Calculated properties

crystal, space group, theory, ΔHf [eV/atom]
Ag2CuSnTe4, No. 121, r2SCAN, -0.1
Ge2NSc2Y2, No. 139, r2SCAN, -1.4
Co5Zr, No. 216, MS1, -0.3
NiV2, No. 69, PBEsol, -0.2
As2BiGd3, No. 164, PBEsol, -1.3
Ni2CuGa, P4/mmm, PET-OMat-S (machine-learned potential), -0.3
CuP2Te2Tl3, No. 115, PBEsol, 0.1
InLiPtTi, No. 216, MACE-MPA-0 (machine-learned potential), -0.7